Computed values

Formula; Space group; System; Theory; Remark; Result
hydroxylated α-Al2O3(0001) (15.3 bridging OH/nm²); -; gain peak (mostly the C-H stretch of CH bonded to two C and Ru) in the infrared difference spectrum (after less before, reacting groups only, field normal to the surface, 20 cm-1 line width) of the step O-H* + RuCp2 → O-Ru(C5H5)* + CpH, supercell cross-section 1.4 nm²; r2SCAN+rVV10; "such values missed their lab check in r2SCAN+rVV10; the product may have lower forms"; vibrational frequency in the harmonic approximation 3209 cm⁻¹
IrAl; Pm-3m; randomly placed Si atoms on Al sites, 11.8 per 100 lattice sites, or 24% of the Al sites; GGA-PBEsol; a cell changed shape, which a film might not allow; "rms displacement u_rms of atoms from their lattice sites 0.09 Å; largest principal strain against the perfect crystal at equal volume, in any cell, uncertain by up to 2 points 8.2 %"
amorphous ternary oxide containing gallium and zinc in a mole ratio of 1 to 1; -; "O atom (bonded to 2 Ga and 1 Zn; 3.38 Å from the defect) at an O vacancy (charge +2; the missing O was bonded to 2 Ga and 1 Zn; nearest metals Zn at 1.8 Å, Ga at 2.0 Å, Ga at 2.4 Å, Ga at 3.0 Å and Zn at 3.2 Å)"; HSE06 on r2SCAN geometries; "such values missed their lab check; a learned potential made the glass"; C_Q (e²qQ/h) of ¹⁷O 5.93 MHz
ZnEt2 adsorbed on bare Ge(111), with adatoms and rest atoms (2×2); -; coverage 0.60 per nm², reacted: split into ZnC2H5 (on Ge) and C2H5 (on Ge), 1 Zn-C bond opened; ωB97M-V//r2SCAN+rVV10; "the same calculation in r2SCAN+rVV10 missed its lab check; other products may be lower"; reactive adsorption energy from the gas (negative if exothermic) -2.26 eV
layered hexagonal (held flat) AlN with Zn on 16.7% of the cation sites and Ti on 16.7% of the cation sites; -; clamped to the wurtzite phase's (0001) plane at -3% biaxial strain, one quasi-random Al32Zn8Ti8N48 cell; GGA-PBEsol; not checked against measurements; "a-axis lattice constant 3.073 Å; c lattice parameter 4.730 Å"
α-cristobalite SiO2(101) with 4.9 NH2 per nm²; -; "band of the Si-N stretch of NH bonded to Hf and Si (mixed with the motion of the slab's own bonds; one mode per cell) at the reacting site after the step N-H* + HfCl4 → N-HfCl3* + HCl, 1.6 nm² cell"; r2SCAN+rVV10; "not checked against measurements; one of several forms of this termination; the product may have lower forms"; infrared band strength per cell for out-of-plane polarisation 200 km/mol
ferroelectric Pca2_1 HfO2(111) film sandwiched between Ru(0001) electrodes under short-circuit conditions; -; 6 cation planes thick, hcp Ru strained to fit the film, abrupt single-domain model, polarization counted from cubic fluorite, with 1/2 N added for each outermost cation at its top interface, polarized toward the top interface; PBEsol with a finer k-mesh on r2SCAN+rVV10 geometries; "not checked against measurements; includes any change in the interface's reconstruction"; energy relative to the stoichiometric interface (N2 reference at 0 K, uncorrected) -1.12 eV per N added
wet-etch step in which aqueous F⁻ together with NH4⁺ breaks the Si-Ge bond of SiH(GeH3)2-GeH3 (cluster model for SiGe); -; 3 additional explicit water molecules, 1 M preassociated etchant, associative pathway; ωB97M-V/SMD//B3LYP-D4; "this method missed its lab check; ωB97M-V's barriers for Ge and SiGe are far above those from measured etch rates"; "Gibbs free energy barrier at 25 °C (largest rise from the reactants or any preceding minimum) 93.2 kJ mol⁻¹; log₁₀(k_TST/s⁻¹) per bond (25 °C, [preassociated etchant] = 1 M) -3.5"